v2-sregTM gives CaNi4O8 (space group R-3m) (-1.5% uniaxial strain along [0001]) a calculated energy gap of 0.00 eV. HSE predicts that Mg2CdSnS4 (space group R3m) has an E_f of -1.01 eV per atom. r²SCAN gives Cd2Hg2SeSTe2 (space group Pm) a highest phonon frequency at q = 0 for the cell used in the calculation of 247.0 cm^-1 and a mixing energy relative to CdHgSeTe and CdHgSTe in the Pm structure of 4.807 meV per atom. GAM gives FeCoS2 (space group P-4m2) a near-Fermi-level density of states (DOS, window half-width ≈ 0.4 eV) of 0.611 states/eV per atom. EAM (force field) gives TiNi2 (space group Fd-3m) (remark: without LO-TO splitting) a top zone-centre optical mode of 404 cm^-1. GGA-PBEsol predicts that CsLiTe (space group P4/nmm) has a V/N of 33.8 Å3/atom. rVV10 gives GaSb3SeTe5 (space group Pm) (remark: without LO-TO splitting) a top zone-centre optical mode of 169 cm^-1. optB88-vdW gives LuBiO3 (space group R-3) (at 8 GPa) a V/N of 14.3 Å3/atom. r²SCAN predicts that Ge5C (space group I-4m2) (remark: without LO-TO splitting) has a top zone-centre optical mode of 527 cm^-1. GGA-PBEsol predicts that Gd3ScO (space group Pm-3m) (at 4.5 GPa) (remark: not the ground state) has an a-axis length of 4.734 angstrom, a mass per unit volume of 8.340 g/cc, an avg. NN distance rNN of 2.563 angstrom, a shortest O nearest-neighbour distance of 2.367 angstrom, a distance from oxygen to the furthest atom in its first coordination sphere of 2.367 angstrom and a volume change of -5.686 %. vdW-DF-cx gives WRuAl2 (space group Ama2) (remark: doubtful) a near-Fermi-level density of states (DOS, window half-width ≈ 0.2 eV) of 0.566 states/eV per atom. GGA-PBEsol predicts that ordered Ga0.2Al0.8N (space group Imm2) (+1% uniaxial strain along [100]) has a calculated energy gap of 3.11 eV. r²SCAN predicts that LiNO2 (space group Imm2) has an E_f of -0.97 eV per atom. In experiments on LiNO2 (phase not stated), the formation enthalpy is -89 kcal/mol (298 K). GGA-PBEsol predicts that In2Ge2ScGaS6 (space group C2) (remark: without LO-TO splitting) has a top zone-centre optical mode of 273 cm^-1. HSE gives Cu2GaAlS2Se2 (space group C2) an E_f of -0.78 eV per atom. GGA-PBEsol predicts that YSc3GaN5 (space group R3m) (remark: doubtful: the gap is so narrow that the bands may be inverted) has a hole conductivity effective mass (directional harmonic mean) of 0.622 m_e.